First-principles data

Formula, Symmetry, Case, Functional, Result
HfWZr2Si4, Pm, -, PBEsol, length of lattice vector a 5.140 Å; unit-cell parameter b 3.767 Å; c 6.691 Å; volumetric mass density 8.425 g/cc; mean nearest-neighbour (NN) spacing 2.541 Å; interaxial angle β in the conventional cell 91.12 deg
germanium(II) selenide, -, 2D sheet, HSE06@PBE, calculated band gap Eg 1.3 eV